Simulation summary

## SiO$_2$ (amorphous, 4.1 surface OH per nm²), N atom (in H8NSi3; bonded to 3 Si) of the adsorbed product of the step O-H* + SiH3(NSi2H6) → O-SiH2(NSi2H6)* + H2, coverage = 0.69/nm2
r²SCAN ΔSCF on r²SCAN+rVV10 geometries results
remark: not checked against measurements; one small patch, and a learned potential made the glass; the surface is metastable, as it has a lower form; the product may have lower forms
ΔBE(N 1s) vs. gas-phase SiH$_3$(NSi$_2$H$_6$) (reference N bonded to 3 Si): -0.27 eV
initial-state term of ΔE$_B$(N 1s) relative to N attached to 3 Si in SiH$_3$(NSi$_2$H$_6$) gas: 0.44 eV
final-state effect on the N 1s core-electron binding energy shift from N bonded to 3 Si in gaseous SiH$_3$(NSi$_2$H$_6$): -0.71 eV